Simulation summary

| formula | space group | system | theory | remark | ¹⁷O principal hyperfine coupling constant (smallest in magnitude) [MHz] | oxygen-17 hyperfine interaction tensor eigenvalue with the middle absolute value [MHz] | ¹⁷O A-tensor eigenvalue of largest magnitude [MHz] | core correction A1c to the ¹⁷O Fermi-contact hyperfine coupling [MHz] |
|---|---|---|---|---|---|---|---|---|
| orthorhombic hafnium oxide (HfO2) | #29 | Si dopant on a Hf site paired with a Sc dopant on a Hf site (SiHf–ScHf), charge -2, spin 1/2, about C1 symmetry, nucleus: O with 3 Hf at 2.07 to 2.18 Å, 2.58 Å from the atom with the most spin | HSE06 | the electron may be partly the host's own | -20.6 | -20.6 | -30.9 | 2.16 |